Calculated properties

Q: What does r²SCAN give for Ti at the Ca position (11-fold site) in Ca₃SiO in Imma (16.7% Ti substitution)?
A: The unit cell dimension a is 6.644 Å, the length of lattice vector b is 8.889 Å, the cell length c is 6.644 Å, the mean dopant–neighbour distance over the 2 closest atoms is 2.164 Å and the relative change in mean atomic volume is -5.396 %.

Task: estimate the r²SCAN result for ScInZnSe₃ (110) in Cmcm (11.2 Å thick film).
Answer: theoretical direct gap E_g,dir 1.897 eV

Q: What does GGA-PBEsol give for a (110)-oriented film of CaCuBi (approximately 9 Å thick, with Sr on the outermost Ca sites)?
A: The mean nearest-neighbour distance is 2.786 Å, the separation of the outermost nuclei along the surface normal is 7.533 Å and the distance from a substituent to the closest unsubstituted atom of the slab is 2.968 Å.

Q: What does HSE06 give for Ag at the Cu position in 2H-CuAlO₂ (site fraction 1/8) (remark: doubtful: it includes the strain energy of another functional's geometry)?
A: The substitution energy E_sub is 0.84 eV.